Computed values

SrMnV2O7 (space group P21) was studied in PBE+U, where its heat of formation equals -2.45 eV/atom.
NbWCN (space group P3m1) (+2.25% biaxial strain in the (0001) plane, other dimensions held) was studied in DFT-PBEsol, where its electronic DOS in a window of about ±0.2 eV centered on the Fermi energy equals 0.161 states/eV per atom, its mean carrier speed at the Fermi energy equals 3.068 10⁵ m/s, its elastic strain energy equals 28.25 meV/atom and its average in-plane normal stress (+ tensile, − compressive) equals 17.83 GPa.
Within WC, Na4CdTl3 (space group P-4m2) (remark: doubtful) is found to have an electronic DOS in a window of about ±0.2 eV centered on the Fermi energy of 0.276 states/eV per atom.
Within DFT-PBE, FeMoAs2 (space group Pmn21) (-4.5% biaxial strain in the (100) plane) is found to have an average volume per atom of 14.9 Å^3/atom.
SnO2 (tin dioxide) (space group P6222) was studied in HSE06@PBE, where its calculated band gap Eg equals 3.69 eV. In the lab, SnO2 (P42/mnm) shows a band gap of 3.5 eV (approximate).
Within DFT-PBEsol, Na4MgAu (space group I422) (-1.5% biaxial strain in the (110) plane) is found to have an average volume per atom of 27.0 Å^3/atom.
MnFe2Co8Ni (space group Cmm2) (-3.6% biaxial strain in the (001) plane) was studied in MEAM (force field), where its elastic strain energy equals 23.64 meV/atom and its average in-plane normal stress (+ tensile, − compressive) equals -9.776 GPa.
TiNbMo4 (space group P2/m) was studied in PET-OMAD-S (machine-learned potential), where its average volume per atom equals 15.6 Å^3/atom.
Within DFT-PBE, BaZrO2Cl2 (space group P4mm) (at 8 GPa) is found to have a calculated min. direct gap of 2.129 eV.
ZnGa2O4 (space group Fd-3m) (on the lattice of ZnAl2O4) was studied in DFT (LDA), where its calculated min. direct gap equals 3.613 eV.
rutile titanium dioxide (-1.5% biaxial strain in the (001) plane) was studied in DFT-PBE (remark: doubtful), where its me* equals 0.88 m_0. In the lab, unstrained TiO2 (anatase, I41/amd) shows an electron mass of 1 m_e (single crystal).
rock-salt hafnium carbide (space group Fm-3m) (-1% biaxial strain in the (110) plane) was studied in DFT-PBEsol (remark: doubtful), where its elastic strain energy equals 4.339 meV/atom.
Within PW91, In3Cu5O4 (space group Cm) (remark: doubtful) is found to have an electronic DOS in a window of about ±0.4 eV centered on the Fermi energy of 0.204 states/eV per atom.
Within DFT-r2SCAN, Li2BiNbO6 (space group R3) is found to have a me* of 0.70 m_0.
Ba2FeNbO6 (barium iron niobate) (space group P4/mmm) was studied in DFT-PBEsol (remark: not the ground state), where its average volume per atom equals 13.0 Å^3/atom.
Pt2RuNiSi4 (space group Pm) was studied in MACE-MPA-0 (machine-learned potential), where its bulk elastic modulus equals 180 GPa.
Mo3RuPt2Si3 (space group P3m1) was studied in DFT-PBEsol (remark: doubtful: it includes the strain energy of another functional's geometry), where its heat of formation equals -0.13 eV/atom.
Bi2OTe2 (space group P4/nmm) was studied in DFT-PBE, where its average volume per atom equals 29.2 Å^3/atom.
monoclinic cobalt monogermanide was studied in PET-OMAD-S (machine-learned potential), where its average volume per atom equals 12.8 Å^3/atom.
Pb2ZrTiO6 (space group Amm2) (+1.5% biaxial strain in the (001) plane) was studied in DFT-PBEsol, where its d_max from Pb to its first coordination shell equals 2.678 Å and its out-of-plane strain normal to (001) equals -1.297 %.
Y6ScGaN8 (space group R-3m) was studied in DFT-r2SCAN, where its D_calc equals 5.805 g cm⁻³, its nearest-neighbor distance averaged over all atoms equals 2.372 Å, its cell length a equals 3.391 Å, its c equals 65.50 Å and its average distance from the Ga site to its 6 nearest neighbors equals 2.271 Å.
Within DFT-PBE, Ta7TiC8 (space group Pmmm) (-0.8% biaxial strain in the (001) plane) is found to have a calculated band gap Eg of 0.00 eV.
CuGaAsCl (space group I212121) (at 2 GPa) was studied in DFT-PBE, where its d_max from As to its first coordination shell equals 2.387 Å and its (V − V0)/V0 equals -4.993 %.
Co3Ni4Fe (space group P2/m) was studied in SevenNet-0 (machine-learned potential) (remark: without LO-TO splitting), where its highest Γ-point phonon frequency equals 287 cm⁻¹.
Within MACE-MPA-0 (machine-learned potential), TaW3C2N2 (space group Pmm2) (+2% biaxial strain in the (001) plane) is found to have an elastic strain energy of 16.45 meV/atom and an average in-plane normal stress (+ tensile, − compressive) of 12.35 GPa.
InCuF2Cl2 (space group P4mm) was studied in r2SCAN+rVV10, where its electronic DOS in a window of about ±0.2 eV centered on the Fermi energy equals 0.201 states/eV per atom.
Within DFT-PBE, LiLaCdP2 (space group Pmmm) (at 5 GPa) is found to have an average volume per atom of 19.0 Å^3/atom.
W3MoTe8 (space group Pm) (+2% biaxial strain in the (001) plane) was studied in PBE+D3(BJ), where its electronic DOS in a window of about ±0.4 eV centered on the Fermi energy equals 0.334 states/eV per atom, its elastic strain energy equals 9.292 meV/atom and its average in-plane normal stress (+ tensile, − compressive) equals 3.127 GPa.
RbCaInP2 (space group P-4m2) (-1.2% biaxial strain in the (001) plane) was studied in DFT-PBEsol, where its cell length a equals 4.565 Å, its c equals 7.844 Å, its D_calc equals 3.071 g cm⁻³, its nearest-neighbor distance averaged over all atoms equals 2.842 Å, its distance from phosphorus to the closest atom in its first coordination shell equals 2.715 Å and its d_max from P to its first coordination shell equals 2.715 Å.
BaAl2ZrO6 (space group P4/mmm) was studied in WC, where its average volume per atom equals 10.5 Å^3/atom.
Mn3PtTe4 (space group C2/m) (no spin) was studied in DFT-PBEsol (remark: doubtful), where its energy difference ΔE with respect to the ferromagnetically initialised state equals 357.7 meV per Mn atom.
Within DFT-PBEsol, a nanosheet of Hf2TiS6 is found to have a me* of 0.50 m_0.